First-principles data

crystal & space group & functional & remark & heat of formation [eV/atom] & measured \\
\hline
Ga7P2As2Sb3 & R3m & SevenNet-l3i5 (machine-learned potential) & - & -0.2 & - \\
Sr2Au & Pnnm & PBEsol & - & -0.5 & - \\
CaAu2P4 & I4/mmm & r2SCAN & - & -0.2 & - \\
W3Si2Ge4 & C2 & SG4 & - & -0.1 & - \\
TaNbRh2Pt2Zn2 & C222 & AM05 & - & -0.6 & - \\
Pd4Cu & I4/mmm & MACE-MPA-0 (machine-learned potential) & - & -0.1 & - \\
Pb3GeS3Se & R3m & optB88-vdW & - & -0.6 & - \\
WAg2Cu & P4/mmm & HSE06 & doubtful: it includes the strain energy of another functional's geometry & 0.5 & - \\
KHTe & P21/m & PBEsol & - & -0.5 & - \\
WTe2 & P-6m2 & LDA & doubtful: it includes the strain energy of another functional's geometry & 0.0 & WTe2 (Pmn21): formation enthalpy -0.131 eV/atom (single crystal, 298.15 K, fluorine combustion calorimetry) \\
Y2ScAlS6 & R3 & r2SCAN+D3(BJ) & - & -2.1 & - \\
In2AlGaO6 & Cm & SevenNet-0+D3(BJ) (machine-learned potential) & - & -2.0 & - \\
CsLiCdTeSe & C2221 & LDA & - & -1.0 & - \\
MgAg2SbS4 & I-42m & HSE06 & - & -0.4 & - \\
VTaAl6 & P4/mmm & MS2 & doubtful: it includes the strain energy of another functional's geometry & -0.3 & - \\
BeCdHg2Te4 & I-4 & r2SCAN & - & -0.3 & - \\
RuPtAgAl & F-43m & r2SCAN & - & -0.2 & - \\
GaSiO3 & P-31m & HSE06 & doubtful: it includes the strain energy of another functional's geometry & -2.4 & - \\
NaLaTi2O6 & R3 & HSE06 & - & -3.2 & - \\
Ga3Al2As4Sb & Cm & LDA & doubtful: it includes the strain energy of another functional's geometry & -0.3 & - \\
Ta4CuGa & I422 & TM & doubtful: it includes the strain energy of another functional's geometry & -0.2 & - \\
Pb2CaAsBr2Cl & P4/mmm & PET-OMAD-S (machine-learned potential) & - & -1.1 & - \\
Mg6Cu2Pd & P-3m1 & LDA & doubtful: it includes the strain energy of another functional's geometry & -0.2 & - \\
CrMoSi4C6 & P3m1 & TM & - & 0.1 & - \\
In2GaTe2Se & P-3m1 & SevenNet-0 (machine-learned potential) & - & -0.3 & - \\
Hf3ZrO & Pm-3m & LDA & - & -1.3 & - \\
MgSrZnN2 & I4mm & PET-OMat-S (machine-learned potential) & - & -0.4 & - \\
MgPd2Ga & P4/mmm & vdW-DF-cx & - & -0.7 & - \\
Ba2LiAuAs2 & P-6m2 & r2SCAN & - & -1.1 & - \\
BaCa2O3 & Immm & HSE06 & - & -2.7 & - \\
BaGaAlSe4 & P4/nbm & r2SCAN & - & -1.4 & - \\
MnFe3 & Pm-3n & SevenNet-l3i5 (machine-learned potential) & - & 0.0 & - \\